When thermal ALD Cu on Cu(111), pulse sequence [CuCl]3 → CH3CH2OH (doses: 10 Pa for 2 s then 100 Pa for 10 s, with 5 s purges) is calculated with a mean-field microkinetic model on rev-vdW-DF2 (worse than guessing on published processes) (remark: this model missed its lab check; growth may be false or begin too cold, as the functionals may put it too far downhill; no growth of Cu), the net Cu gain per ALD cycle at a substrate temperature of 100 °C is 0.00 atoms/nm², the net Cu gain per ALD cycle at a substrate temperature of 200 °C is 0.00 atoms/nm², the net Cu gain per ALD cycle at a substrate temperature of 300 °C is 0.00 atoms/nm² and the net Cu gain per ALD cycle at a substrate temperature of 400 °C is 0.0066 atoms/nm².